One impact of a neutral 5 eV F atom on SiO2 (amorphous, 1.4 free OH/nm²) (incident along the normal, aimed at a point 0.1 Å from the highest Si atom, on a line that passes 1.28 Å from O at the top and 1.96 Å from H 0.1 Å above the top, slab at 0 K, at the moment of the greatest force on the projectile) was studied in RPBE on r²SCAN geometries (remark: not checked against measurements; one trajectory, not a mean; a learned potential made the glass), where its E_pot − E_pot(slab at rest, projectile at ∞) equals 2.35 eV.